DFT results

HSE06+D3 gives chalcopyrite silver indium ditelluride a theoretical least direct gap of 1.12 eV, a theoretical band gap with spin-orbit coupling of 0.88 eV, a density of 6.14 g/cm³ and an energy above competing phases of -11 meV/atom. When it is measured, the smallest direct gap is 1.12 eV (300 K, absorption), the band gap is 1.0 eV (approximate) and the density is 6.12 g/cm³ (chalcopyrite, X-ray).
r²SCAN+rVV10 gives the (100) surface of Hf2PbO6 in P4_2/mnm a surface energy of 1.50 J/m².
DFT (r2SCAN) gives YLa3Si4O14 in P1 a net moment of 0.00 μB per atom.
r²SCAN+rVV10 gives Ba6BiAlB6O18 in P-3m1 a net moment of 0.00 μB per atom.
DFT (r2SCAN) predicts that SbB4As3O16 in P-4 has a net moment of 0.00 μB per atom.
DFT (r2SCAN) predicts that PtNaAsSeS in P2_1 has a density-of-states mass of the electrons of 1.48 mₑ, a density-of-states mass of the holes of 3.64 mₑ, a mean hole mass in r2SCAN of 1.07 mₑ, an electrons' least distance to the next band, among the states near their edge of 0.80 eV, an electron mass in the lightest direction of 0.43 mₑ and an electron mass in the heaviest direction of 0.92 mₑ.
the study of doping limits (r²SCAN, against HSE06's band edges) predicts that SrNaSb in P-62m has a n-type doping limit below the conduction-band bottom of -0.40 eV.
DFT (r2SCAN) predicts that MgScVO4 in P4122 has a shear modulus of 73 GPa and a Young's modulus of 190 GPa.
DFT (r2SCAN) gives CuCo3Lu2B4 in P-4m2 an energy of formation of -0.42 eV per atom.
the study of doping limits (r²SCAN, against HSE06's band edges) gives SnTiBa2O6 in Fm-3m a p-type doping limit above the valence-band top of 0.94 eV and a n-type doping limit below the conduction-band bottom of 0.89 eV.
r²SCAN+rVV10 predicts that W4Sb3As3Te2Se6 in P3 has a volume of 26.1 Å³ per atom.
DFT (r2SCAN) predicts that Au2Ge5 in Pmma has an energy of formation of 0.07 eV per atom.